According to DD-PBE0 on HSE06 geometries, a N-vacancy complex in diamond cubic elemental silicon (space group Fd-3m) (charge 0, spin 1/2, about Cs symmetry, nucleus: Si with 4 Si at 2.36 Å, 3.8 Å from the atom with the most spin) (remark: the isotropic part lacks core polarization) has an isotropic ²⁹Si hyperfine coupling a of -24.4 MHz and an axial ²⁹Si hyperfine coupling b (A∥ = a + 2b) of -4.70 MHz.
According to PBEsol on HSE06 geometries, a defect pair of a F atom occupying a C lattice site and N in an interstitial position in 4H-carborundum (4H polytype, charge +1, spin 1/2, on the hexagonal site of C, about Cs symmetry, nucleus: Si with 4 C at 1.88 to 1.90 Å, 3.02 Å from the atom with the most spin, mean of 2 alike) (remark: a lower, rearranged state exists; the isotropic part lacks core polarization) has an isotropic ²⁹Si hyperfine coupling a of -1.79 MHz and an axial ²⁹Si hyperfine coupling b (A∥ = a + 2b) of -0.61 MHz.